DFT results

We ran r²SCAN+rVV10 on a Ru atom (bonded to 10 C) of intact adsorbed Ru(EtCp)2 on monoclinic HfO₂ with a fluorinated (001) face carrying bridging fluorine at an areal density of 7.6 nm⁻² (coverage = 0.95/nm2) (remark: one of several forms of this termination; the surface is metastable, as it has a lower form) and found that its minimum Ru–C bond length is 2.16 Å, its longest Ru-C bond distance is 2.20 Å and its vertical offset Δz from the highest non-H atom of the pre-adsorption surface is 3.6 Å.